Calculated properties

[PBEsol] Ga₈CuCoRh₆ (I4/mmm): density of electronic states g(E) within roughly 0.4 eV on either side of the Fermi level = 0.438 states/eV per atom, spin polarization near E_F = -0.78 %, largest local spin magnetic moment μ_spin = 0.377 μ_B
[PBEsol] Au₄FeV (Cmmm) (remark: doubtful): density of electronic states g(E) within roughly 0.4 eV on either side of the Fermi level = 0.835 states/eV per atom, Voigt–Reuss–Hill shear modulus = 42.86 GPa, E_VRH = 118.4 GPa, highest Γ-point phonon frequency of the simulation cell = 255.5 cm-1, largest local spin magnetic moment μ_spin = 2.734 μ_B, Poisson's ratio (Hill) = 0.381
[r2SCAN] In₃Rh₂Ru (I4/mmm), I4/mmm order with 67% unlike pairs (remark: doubtful: the average over energy may be far from the value at the Fermi level itself, and can even change the other way): density of electronic states g(E) within roughly 0.4 eV on either side of the Fermi level = 0.301 states/eV per atom
[HSE06] PdNiPt₁₀ (Cm): density of electronic states g(E) within roughly 0.4 eV on either side of the Fermi level = 0.729 states/eV per atom, spin polarization near E_F = -25.01 %, largest local spin magnetic moment μ_spin = 1.523 μ_B
[vdW-DF-cx] MgAgCd2Te4 (Ama2): density of electronic states g(E) within roughly 0.4 eV on either side of the Fermi level = 0.472 states/eV per atom
[PBEsol] Hf3V4N7 (C2/m), on the lattice of Hf3Nb4N7: density of electronic states g(E) within roughly 0.4 eV on either side of the Fermi level = 0.382 states/eV per atom, Voigt–Reuss–Hill shear modulus = 109.2 GPa, E_VRH = 263.5 GPa, Poisson's ratio (Hill) = 0.206, polycrystalline P-wave velocity = 5.708 km s⁻¹, polycrystalline transverse sound velocity = 3.474 km s⁻¹
[SOGGA] GaAl₂Ru₆B₆ (C2/m): density of electronic states g(E) within roughly 0.4 eV on either side of the Fermi level = 0.326 states/eV per atom
[r2SCAN+rVV10] W2VSnTe8 (P3m1): density of electronic states g(E) within roughly 0.4 eV on either side of the Fermi level = 0.563 states/eV per atom, spin polarization near E_F = 22.74 %, largest local spin magnetic moment μ_spin = 1.659 μ_B
[SG4] TlInCuCl2Br2 (Cmmm) (remark: doubtful: the average over energy may be far from the value at the Fermi level itself, and can even change the other way): density of electronic states g(E) within roughly 0.4 eV on either side of the Fermi level = 0.447 states/eV per atom
[r2SCAN+rVV10] CdZnGa₂La₂ (P3̄m1): density of electronic states g(E) within roughly 0.4 eV on either side of the Fermi level = 0.649 states/eV per atom
[PBEsol] Co₆Nb₄Ta₃ (R3̄m): density of electronic states g(E) within roughly 0.4 eV on either side of the Fermi level = 1.036 states/eV per atom
[rev-vdW-DF2] SnPdTeSe₃ (P2₁), +2% uniaxial strain along [010]: density of electronic states g(E) within roughly 0.4 eV on either side of the Fermi level = 0.283 states/eV per atom
[r2SCAN] Pd4Al3Ga3 (Pc): density of electronic states g(E) within roughly 0.4 eV on either side of the Fermi level = 0.238 states/eV per atom, E − E(P2/c ordering) = 5.602 meV per atom
[PBEsol] Zn2SbMn3O8 (R-3m) (remark: not the ground state): density of electronic states g(E) within roughly 0.4 eV on either side of the Fermi level = 0.276 states/eV per atom, spin polarization near E_F = 74.45 %, Voigt–Reuss–Hill shear modulus = 52.30 GPa, E_VRH = 140.8 GPa, c11 = 222.1 GPa, c12 = 118.6 GPa
[PBEsol] SnZn₂Au₈ (C2/m): density of electronic states g(E) within roughly 0.4 eV on either side of the Fermi level = 0.276 states/eV per atom
[r2SCAN] SnIr (Pm3̄m): density of electronic states g(E) within roughly 0.4 eV on either side of the Fermi level = 0.847 states/eV per atom, relative total energy (Cmcm phase taken as zero) = 400.3 meV per atom
[r2SCAN] Al₂CuCo₂IrMn₂ (P4̄m2), P-4m2 order with 100% unlike pairs: density of electronic states g(E) within roughly 0.4 eV on either side of the Fermi level = 0.361 states/eV per atom, spin polarization near E_F = 21.38 %, largest local spin magnetic moment μ_spin = 3.449 μ_B
[r2SCAN+D3(BJ)] W₃NbS₄Te₄ (Pm): density of electronic states g(E) within roughly 0.4 eV on either side of the Fermi level = 0.290 states/eV per atom
[v2-sregTM] CuCPS (Cm): density of electronic states g(E) within roughly 0.4 eV on either side of the Fermi level = 0.131 states/eV per atom
[HSE06] CuMo (Pnma): density of electronic states g(E) within roughly 0.4 eV on either side of the Fermi level = 0.482 states/eV per atom
[PBEsol] Zn₂Cu₂Pb₃P₄ (P3̄m1): density of electronic states g(E) within roughly 0.4 eV on either side of the Fermi level = 0.220 states/eV per atom
[r2SCAN+rVV10] CoMoV₃Ti₃ (Fmm2): density of electronic states g(E) within roughly 0.4 eV on either side of the Fermi level = 1.127 states/eV per atom, E − E(R3̄ ordering) = 8.008 meV per atom
[HSE06] BaTa4C6 (P4/mmm): density of electronic states g(E) within roughly 0.4 eV on either side of the Fermi level = 0.349 states/eV per atom
[r2SCAN] Zn₂IrSc₃ (I4/mmm), +2% biaxial strain in the (001) plane: density of electronic states g(E) within roughly 0.4 eV on either side of the Fermi level = 0.547 states/eV per atom, elastic strain energy = 7.210 meV per atom, average of the two in-plane principal stresses (tension taken as positive) = 3.259 GPa
[SOGGA11] CuGeSiP₃ (Cm), Cm order with 57% unlike pairs: density of electronic states g(E) within roughly 0.4 eV on either side of the Fermi level = 0.237 states/eV per atom
[r2SCAN] FeTa₄P (P4/mcc), +1.2% biaxial strain in the (001) plane: density of electronic states g(E) within roughly 0.4 eV on either side of the Fermi level = 0.763 states/eV per atom, elastic strain energy = 6.030 meV per atom, average of the two in-plane principal stresses (tension taken as positive) = 4.994 GPa
[PBEsol] PtPd3Te2Se6 (P1): density of electronic states g(E) within roughly 0.4 eV on either side of the Fermi level = 0.411 states/eV per atom
[PBEsol] low-temperature orthorhombic lanthanum copper oxide, +3% biaxial strain in the (001) plane, other dimensions held: density of electronic states g(E) within roughly 0.4 eV on either side of the Fermi level = 0.156 states/eV per atom, elastic strain energy = 22.37 meV per atom, average of the two in-plane principal stresses (tension taken as positive) = 8.590 GPa
[PBEsol] HfZrCu2Ga2 (P-6m2), +1% uniaxial strain along [0001]: density of electronic states g(E) within roughly 0.4 eV on either side of the Fermi level = 0.668 states/eV per atom, elastic strain energy = 0.322 meV per atom, axial stress under uniaxial loading (tensile positive) = 0.841 GPa
[PBEsol] Fe₃Ti₃CN₅ (P3m1): density of electronic states g(E) within roughly 0.4 eV on either side of the Fermi level = 0.635 states/eV per atom, spin polarization near E_F = -37.45 %, largest local spin magnetic moment μ_spin = 1.174 μ_B
[r2SCAN] Al₃PtNb₂ (P6₃/mmc), on the lattice of Nb2NiAl3: density of electronic states g(E) within roughly 0.4 eV on either side of the Fermi level = 0.360 states/eV per atom
[PBEsol] Co₂LaP (Cmmm), no spin: density of electronic states g(E) within roughly 0.4 eV on either side of the Fermi level = 0.829 states/eV per atom, ΔE vs. the FM-initialized calculation = 1.56 meV per Co atom